When Ba2LaTaO6 (No. 148) is calculated with BEEF-vdW (remark: doubtful), the conduction-band effective mass is 0.96 m_e.
When FeNb2S6 (No. 8) (-1.6% uniaxial strain along [010]) is calculated with MS0 (remark: doubtful), the conduction-band effective mass is 0.88 m_e.
When TlAsP2S6 (P21) (on the lattice of TlSbP2S6) is calculated with r2SCAN meta-GGA (remark: doubtful), the conduction-band effective mass is 0.60 m_e.
When C7H5NO5 (No. 2) is calculated with r²SCAN+D4, the conduction-band effective mass is 3.52 m_e.
We ran rSCAN on CdSc2S4 (No. 166) and found that its conduction-band effective mass is 0.88 m_e.
We ran LDA+U on CaCu2Te2 (No. 164) and found that its conduction-band effective mass is 0.40 m_e.
When As4SO7 (No. 2) (at 3 GPa) is calculated with rev-vdW-DF2, the conduction-band effective mass is 1.55 m_e.
When Ca5MgTe5S (No. 8) (-1.5% biaxial strain in the (100) plane) is calculated with r2SCAN meta-GGA (remark: doubtful), the conduction-band effective mass is 0.38 m_e.